amorphous Si50Ge22Ti22Ba6 oxide; r2SCAN with HSE06's shift (remark: a learned potential made the glass); computed Tauc gap: 4.875 eV; refractive index at 633 nm: 1.676
a-Ta-Ge-Ti-O (cation ratio Ta:Ge:Ti = 54:26:20); r2SCAN+rVV10 (remark: a learned potential made the glass); harmonic heat capacity (500 K): 0.437 J/(g K); harmonic heat capacity (600 K): 0.454 J/(g K)